Calculated properties

[r2SCAN+D4] CdAl4As2P2S in Pm, #6: mean electron effective mass = 0.33 m_e
[r2SCAN meta-GGA] CsRbLi2Cd2Te4 in C222, #21: mean electron effective mass = 0.20 m_e
[r2SCAN meta-GGA] In5SbP2S3 in Pmm2, #25: mean electron effective mass = 0.11 m_e
[mBEEF] SnSSe in C2/c, #15, free-standing 2D crystal, 3 layers (remark: doubtful): mean electron effective mass = 0.41 m_e
[DFT-LDA] Cu4Mg2SiGeSe8 in Amm2, #38: mean electron effective mass = 0.09 m_e
[MS0] AuI in C2/m: mean electron effective mass = 0.35 m_e
[TASK] ZrSnSe4 in P21/m, #11 (remark: doubtful): mean electron effective mass = 0.90 m_e
[mBJ] ScSiGeTaO8 in I-4m2 (remark: doubtful): mean electron effective mass = 3.81 m_e
[r2SCAN meta-GGA] Ba2Sc2Cu2TeSe5 in Amm2, #38: mean electron effective mass = 0.72 m_e
[r2SCAN+D3(BJ)] Hg4TeSO8 in P2, #3: mean electron effective mass = 0.34 m_e
[DFT (PBEsol)] La2Si2O7 in C2/m, #12: mean electron effective mass = 0.64 m_e
[LAK] SrTlO2Br in P21/m, #11: mean electron effective mass = 0.55 m_e
[r2SCAN+rVV10] BiSbV2O8 in I-4, #82: mean electron effective mass = 1.01 m_e
[optB88-vdW] MgCdTi2N4 in Pc, #7: mean electron effective mass = 1.25 m_e
[DFT (PBEsol)] Al3In2GaP4As2 in Cm, #8: mean electron effective mass = 0.13 m_e
[r2SCAN meta-GGA] Cs2Cu2SSe in Amm2, #38: mean electron effective mass = 0.38 m_e
[N12] YAlO3 in Pmc21 (remark: doubtful): mean electron effective mass = 0.95 m_e
[HISS+SOC] ScHI2 in R3m (remark: doubtful): mean electron effective mass = 0.94 m_e
[r2SCAN meta-GGA] BaSiSe3 in C2/m: mean electron effective mass = 0.73 m_e
[r2SCAN+D3(BJ)] In2Ga4Te5Se in Cm: mean electron effective mass = 0.21 m_e
[r2SCAN+D3(BJ)] Fr2Se3 in Cmc21, #36: mean electron effective mass = 0.50 m_e
[WC] BiSeI in Pnma, #62: mean electron effective mass = 0.30 m_e
[r2SCAN+rVV10] Fr2NiCl6 in Fm-3m, #225: mean electron effective mass = 1.25 m_e
[HISS] Pt3NiO8 in R-3m, #166, free-standing 2D crystal, 1 layer: mean electron effective mass = 2.68 m_e
[GLLB-SC] CdSiSbAs in I212121: mean electron effective mass = 0.05 m_e
[r2SCAN meta-GGA] CuI2Br in P21/m: mean electron effective mass = 1.76 m_e
[MVS] RaCa2As2 in P-3m1, #164: mean electron effective mass = 0.57 m_e
[WC] Sn3Ge3S4Se8, free-standing 2D crystal: mean electron effective mass = 0.36 m_e
[DFT-LDA] GeBiSbTe4 in C2/m, #12, free-standing 2D crystal, 2 layers: mean electron effective mass = 0.09 m_e
[HSE06 hybrid DFT] Ag3Hg2In3Te4Se4 in P2, #3: mean electron effective mass = 0.06 m_e
[rVV10] WMoSe2Te2 in Cm, #8, free-standing 2D crystal, 1 layer: mean electron effective mass = 0.50 m_e
[mBEEF] Zn2PAt in I-42d, #122: mean electron effective mass = 0.12 m_e